First-principles data

compound  system  method  remark  result
[Ru(H2O)6]²⁺ + I⁻ = [RuI(H2O)5]⁺ + H2O in aqueous solution  -  ωB97M-V/SMD//B3LYP-D4 with 12 explicit outer waters plus a DLPNO-CCSD(T) correction found without them  the same calculation in ωB97M-V/SMD missed its lab check; the method's mean absolute error on like measurements is 2.3 log units; a structure keeps a stray imaginary mode  base-10 logarithm of the binding constant K at 25 °C 2.3
Rh(C2H4)2(acac) adsorbed on Rh(100)  acac: acetylacetonate  detailed balance with unit sticking on optB88-vdW//rev-vdW-DF2  the same calculation in rev-vdW-DF2 missed its lab check on binding energies  log10 of the rate constant for desorption in s⁻¹ at 200 °C -12.1; log10 of the rate constant for desorption in s⁻¹ at 300 °C -6.5; log10 of the rate constant for desorption in s⁻¹ at 400 °C -2.6
amorphous In-Zn oxide (In:Zn = 1:2)  O atom (bonded to 2 In and 2 Zn; 2.90 Å from the defect) at an O vacancy holding one H (charge -1; as H on metal; the missing O was bonded to 4 Zn; nearest metals Zn at 1.6 Å, Zn at 1.6 Å, Zn at 1.8 Å, Zn at 2.1 Å and Zn at 3.3 Å)  LAK on r2SCAN geometries  such values missed their lab check; a learned potential made the glass; it may ionize in a larger cell; metals trap two of the electrons, and in HSE06 such forms are almost never as stable as charge +1  ¹⁷O quadrupolar coupling constant C_Q -1.54 MHz
heavily Cd-doped Si3Ge (P-4m2) with 6.25% substitution on the Ge sublattice (7.5×10²⁰ cm⁻³)  periodically doped ordered alloy, neutral impurities, r2SCAN cell parameters from before doping, excluding SOC  TASK on r2SCAN geometries  not checked against measurements; its carriers are neither clearly free nor bound; the valence band edge is ill-defined  doping-induced shift of the lowest VBM-derived level -0.666 eV; lowest-sublevel spectral weight of the split valence band edge E_v 24 %; doping-induced shift of the second-lowest sublevel of the split valence band edge 0.366 eV; spectral weight of the second-lowest sublevel of the split valence band edge 73 %